{"formula": "CuNiO2", "case": "(100)-oriented slab, thickness: approx. 7 Å, indexing: ordered cell", "xc": "r²SCAN", "calculated band-gap energy [eV]": 0.00}
{"formula": "ZrCu2Si2", "sg": "Fmmm", "xc": "HSE", "calculated band-gap energy [eV]": 0.00}